First-principles data

According to LDA, manganese nickel telluride (MnNi3Te4) (P-43m) (remark: not the ground state) has a net spin moment of 0.33 Bohr magnetons per atom. At the HSE06 level, the (110) face of manganese gallium boride (MnGaB) (Cmmm) (slab thickness = 5.5 Å) shows a net spin moment of 0.50 Bohr magnetons per atom. At the PBEsol level, CoNiPtCu4 intermetallic (C2/c) shows a net spin moment of 0.30 Bohr magnetons per atom. According to PBEsol, the (100) face of calcium iron nickel arsenide (CaFeNiAs2) (I-4m2) (slab thickness = 7.9 Å) (remark: not the ground state) has a net spin moment of 0.28 Bohr magnetons per atom. At the LAK level, manganese scandium iron oxide (MnSc2FeO6) (R-3) (remark: not the ground state) shows a net spin moment of 0.70 Bohr magnetons per atom. At the r²SCAN level, the (100) surface of HfMoO4 (Cmmm) (10.0 Å film) shows a net spin moment of 0.33 Bohr magnetons per atom. According to PBEsol, the (110) face of VCo8 intermetallic (I4/mmm) (slab thickness = 20.9 Å) (remark: doubtful) has a net spin moment of 1.12 Bohr magnetons per atom. According to PBEsol, the (010) face of NpPt intermetallic (Cmcm) (slab thickness = 10.3 Å) has a net spin moment of 2.03 Bohr magnetons per atom. At the HISS level, magnesium nickel oxide (Mg4NiO5) (C2/m) shows a net spin moment of 0.20 Bohr magnetons per atom. At the PBEsol level, Co2Pt2Ni3 intermetallic (R3m) shows a net spin moment of 0.84 Bohr magnetons per atom. At the PBEsol level, Fe10CoPd intermetallic (C2/m) shows a net spin moment of 2.26 Bohr magnetons per atom. At the HSE06 level, barium iridium oxide (Ba3IrO7) (P4/mbm) shows a net spin moment of 0.09 Bohr magnetons per atom. According to TASK, the (100) surface of Fe2PdNi2 (P4/mbm) (13.5 Å film) has a net spin moment of 1.65 Bohr magnetons per atom. At the r²SCAN level, the (100) face of Cs2RhF4Cl2 (I4/mmm) (slab thickness = 13.8 Å) shows a net spin moment of 0.11 Bohr magnetons per atom. At the LDA level, Zr3Co2Au intermetallic (P4/mmm) shows a net spin moment of 0.00 Bohr magnetons per atom. At the PBEsol level, the (10-11) face of yttrium manganese germanide (YMn6Ge6) (P6/mmm) (slab thickness = 7.7 Å) shows a net spin moment of 1.00 Bohr magnetons per atom. According to r²SCAN, a (100) film of Fe3Ir8 intermetallic (≈8-Å-thick layer, film plane {510} in the underlying cubic frame, outermost Ir exchanged for Co) has a net spin moment of 1.12 Bohr magnetons per atom. According to r²SCAN, a sheet of Co2Te2ClBr (Pmm2) (1 ML) has a net spin moment of 0.04 Bohr magnetons per atom. At the r²SCAN level, a (100) film of TiPt8 intermetallic (thickness ≈ 8 Å, Ni substituted for the outermost Pt) shows a net spin moment of 0.39 Bohr magnetons per atom. At the vdW-DF2 level, the (110) surface of Mn3Fe4Co2Ni (Pmmm) (8.0 Å film) (remark: doubtful) shows a net spin moment of 0.63 Bohr magnetons per atom. At the r2SCAN+rVV10 level, the (100) face of iron palladium phosphide (FePdP) (P4/nmm) (slab thickness = 9.0 Å) shows a net spin moment of 0.69 Bohr magnetons per atom. At the HSE06 level, Ru6CuIr2Co6 intermetallic (Cm) (remark: not the ground state) shows a net spin moment of 1.31 Bohr magnetons per atom. At the PBEsol level, a (110) film of Co2Pt2NiAl intermetallic (thickness ≈ 8 Å, Cu substituted for the outermost Al) shows a net spin moment of 0.69 Bohr magnetons per atom. At the HISS level, titanium vanadium oxide (TiVO4) (P21/m) shows a net spin moment of 0.17 Bohr magnetons per atom. At the r²SCAN level, the (100) face of manganese chromium tungsten oxide (MnCr2WO8) (Cmmm) (slab thickness = 9.5 Å) (remark: not the ground state) shows a net spin moment of 0.75 Bohr magnetons per atom. According to LDA+U, the (010) face of manganese hafnium tungsten oxide (Mn2HfWO8) (Cmmm) (slab thickness = 10.5 Å) (remark: not the ground state) has a net spin moment of 0.67 Bohr magnetons per atom. According to r²SCAN, VRuO3 (P-1) has a net spin moment of 0.20 Bohr magnetons per atom. According to SOGGA, the (111) face of tantalum cobalt boride (Ta2Co6B) (Fm-3m) (slab thickness = 16.9 Å) has a net spin moment of 0.15 Bohr magnetons per atom. According to BEEF-vdW, the (001) face of MnSbTe (P21/c) (slab thickness = 8.9 Å) (remark: doubtful) has a net spin moment of 0.63 Bohr magnetons per atom. According to r²SCAN, Mn3Fe3Co (R3m) (remark: not the ground state) has a net spin moment of 3.05 Bohr magnetons per atom. At the r²SCAN level, the (11-20) face of MnFe2Ni intermetallic (R-3m) (slab thickness = 4.9 Å) shows a net spin moment of 2.67 Bohr magnetons per atom. According to HISS, manganese gold oxide (MnAuO3) (P21/m) (remark: not the ground state) has a net spin moment of 0.80 Bohr magnetons per atom.